Computed values

crystal; space group; case; theory; remark; ⁹¹Zr Fermi contact term A_iso [MHz]
monoclinic zirconium dioxide; P2_1/c; F interstitial defect neighboring an Al substitutional on Zr, charge -1, spin 1/2, about C1 symmetry, nucleus: Zr with 8 O at 2.05 to 2.36 Å, 2.23 Å from the atom with the most spin; r²SCAN on HSE06 geometries; "this charge is never the stable one; the isotropic part is numerically unsure by about 3 MHz; the isotropic part lacks core polarization; in a test radical the isotropic part was over 25% off the all-electron value"; 12.2